Calculated properties

| compound | system | theory | remark | reaction energy of filling the O vacancy (negative if favourable) (from ½Cl2, charge 0 when empty and +1 when filled, Fermi level at the conduction band minimum) [eV] | reaction energy of filling the O vacancy (negative if favourable) (from ½Cl2, charge +2 when empty and +1 when filled, Fermi level at the conduction band minimum) [eV] |
|---|---|---|---|---|---|
| substitutional Cl at the O site in low-density amorphous InGaZnO4 (ρ = 5.53 g/cm³) | at an O site originally bonded to Zn at 2.07 Å, In at 2.09 Å, In at 2.15 Å, Zn at 2.17 Å | HISS | a learned potential made the glass; not checked against measurements; one site in one model | -1.52 | -2.54 |